Formula	Space group	Case	Method	Remark	Rigid ΔW_sep per Ni atom (doped minus pure crystal) [eV]	Maximum traction under rigid separation (estimated at the r2SCAN peak-traction opening) [GPa]	Relative change in cohesive strength vs. the pure crystal (estimated at the r2SCAN peak-stress separation) [%]
Au (gold)	Fm-3m	brittle cleavage along a (111) sheet of Ni solutes occupying Au lattice sites, Ni areal density 3.39 nm⁻², i.e. 1 per 4 in-plane primitive cells, uncharged cell, interlayer spacing 2.38 Å at the cut	RPBE on rescaled r²SCAN geometries	not checked against measurements; may be of another magnetic state	0.58	12.4	27.3